First-principles data

compound & symmetry & case & functional & result & expt. \\
\hline
C4H8N2O4 & No. 12 & +3.6% shear deformation between [100] and [010] & DD-RSH-CAM & calculated minimum direct energy gap 7.260 eV & - \\
zirconium germanate (ZrGeO4) & No. 65 & - & PBE0 & calculated minimum direct energy gap 3.624 eV & - \\
cuprite (cuprous oxide) & - & +6.75% shear deformation between [110] and [001] & PBEsol+D3 & calculated minimum direct energy gap 0.417 eV & unstrained Cu2O (Pn-3m): band gap = 2.0 eV (bulk) \\
InAl3BAs5 & Cm & - & vdW-DF & calculated minimum direct energy gap 1.060 eV & - \\
yttrium scandium indium nitride (YSc2In2N5) & No. 160 & uniaxially strained by +1.5% along [0001] & r²SCAN & calculated minimum direct energy gap 1.478 eV & - \\
CsAs4N3O6 & No. 191 & - & r2SCAN+D3(BJ) & calculated minimum direct energy gap 3.731 eV & - \\
SrLa2SnO6 & R3 & +2% biaxial strain in the (0001) plane, other dimensions held & GW (G0W0@r2SCAN) & calculated minimum direct energy gap 5.326 eV & - \\
LiCu2AgZrSe4 & No. 111 & +1.5% shear deformation between [001] and [100] & GLLB-SC & calculated minimum direct energy gap 2.790 eV & - \\
TlInB2O6 & No. 148 & biaxial ε∥ = -2%, (11-20) plane & BLYP & calculated minimum direct energy gap 2.372 eV & - \\
Cd6SSe2Te3 & No. 25 & - & LDA & calculated minimum direct energy gap 0.264 eV & - \\
LiSnNO & No. 59 & in the unit cell of LiTiNO & r2SCAN-L & calculated minimum direct energy gap 2.522 eV & - \\
As2SSe2 & C2/m & at 0.5 GPa & rev-vdW-DF2 & calculated minimum direct energy gap 0.635 eV & - \\
C4H4N8O2 & No. 14 & uniaxially strained by -1.2% along [001] & HISS & calculated minimum direct energy gap 4.118 eV; hole effective mass (harmonic mean over directions) 3.058 m0 & - \\
Mg2C3 & Pnnm & at 12 GPa & B3LYP & calculated minimum direct energy gap 4.019 eV; median optical transition energy E_med 6.477 eV & - \\
Sr4SO3 & No. 215 & - & HSE & calculated minimum direct energy gap 3.708 eV & - \\
RbYIn2Cl6 & R3 & - & GW (G0W0@r2SCAN) & calculated minimum direct energy gap 6.168 eV & - \\